According to HSE06, monoclinic Ca<sub>2</sub>MgSbO<sub>6</sub> (space group P2<sub>1</sub>/c) has a calculated VBM–CBM gap of 0.29 eV.

According to r²SCAN+U, tetragonal NiSb<sub>2</sub>O<sub>4</sub> (space group P4<sub>2</sub>/mbc) has a DOS effective mass m<sub>d</sub>* of the conduction band of 1.7 m_0, an effective conduction band density of states (300 K) of 5.5e+19 per cm³, a gap to the next-higher conduction band in the same spin channel of 0.30 eV, a hole effective mass of 2.5 m_0, a hole density-of-states effective mass of 8.6 m_0 and an effective density of states in the valence band at 300 K of 6.3e+20 per cm³.

According to r²SCAN+rVV10, monoclinic zinc aluminum chloride ZnAl<sub>2</sub>Cl<sub>8</sub> (space group C2/m) has a Zn-site V<sub>zz</sub> of 2.99 ×10²¹ V/m², a Zn-site field-gradient asymmetry parameter of 0.25, a modulus of the zinc nuclear quadrupole coupling e²Qq/h of 8.83 MHz, a highest NQR transition frequency for Zn of 2.62 MHz, an Al-site V<sub>zz</sub> of -1.78 ×10²¹ V/m² and an Al-site field-gradient asymmetry parameter of 0.64.

At the r²SCAN shifted to the HSE06 gap level, monoclinic gallium chromium selenide GaCr<sub>5</sub>Se<sub>8</sub> (space group C2/m) shows a long-wavelength refractive index of 3.56, an ε<sub>∞</sub> of 12.7, a real refractive index (589 nm) of 3.53, a long-wavelength Δn of 0.232, a birefringence (λ = 589 nm) of 0.799 and a direct absorption edge (α = 1 μm⁻¹) of 1.11 eV.